Simulation summary

r2SCAN predicts that T′-phase lanthanum cuprate (+1.6% (100) biaxial strain) has an electronic DOS in a window of about ±0.2 eV centered on the Fermi energy of 0.108 states/eV per atom, an elastic strain energy of 4.236 meV/atom and an average in-plane stress (tensile positive) of 3.151 GPa.